[PBEsol] TiCu₂Zn (P4/mmm): density of states N(E) averaged over approximately EF ± 0.4 eV = 0.754 states/eV per atom
[r2SCAN] Ru2NiCuAl2 (P4mm), at 10 GPa: density of states N(E) averaged over approximately EF ± 0.4 eV = 0.779 states/eV per atom
[PBEsol] TiHf2NbO8 (Cm) (remark: doubtful: the average over energy may be far from the value at the Fermi level itself, and can even change the other way): density of states N(E) averaged over approximately EF ± 0.4 eV = 0.591 states/eV per atom
[LAK] lacunar spinel V₄GaS₈ (F4̄3m), (001)-plane biaxial strain: +1.5%, cell clamped out of plane: density of states N(E) averaged over approximately EF ± 0.4 eV = 0.670 states/eV per atom